Computed values

Within DFT (LDA), Hg5 S2 Te4 Zn1 (#156) (remark: doubtful: it includes the strain energy of another functional's geometry) is found to have a formation energy of -0.19 eV/atom.
Within optB88-vdW, Br5 Cl1 Rb2 Ru1 (#107) is found to have a density of states within about 0.2 eV of the Fermi level of 0.627 states/eV per atom, a spin polarisation near the Fermi level of -99.68 % and a largest spin moment on one atom of 1.379 μB.
Within r2SCAN+rVV10, Al1 B3 N4 (#8) (-0.8% uniaxial strain parallel to [100]) is found to have a calculated smallest direct gap of 3.647 eV.
Within DFT-HSE06, Ca6 Hf1 O8 (#225) is found to have a volume of 14.5 Å³/atom.
Within optPBE-vdW, Pd1 Pt1 Rh1 Ta1 (#119) is found to have a formation energy of -0.58 eV/atom.
Within mTASK, Gd1 Na1 Se2 (#166) ((0001) plane strained biaxially by -1.6%) is found to have a largest spin moment on one atom of 6.802 μB.
Within DFT-r2SCAN, Zn3MoO6 (R3) is found to have a lowest optical phonon at the zone centre (negative if imaginary) of 65.03 cm⁻¹, a mean electronic relative permittivity of 5.520, a long-wavelength refractive index (mean over directions) of 2.350 and a birefringence (extraordinary less ordinary index) of -0.101.
Within optB88-vdW, LuO2 (P-1) (on the lattice of LaO2) is found to have a calculated band gap of 0.00 eV.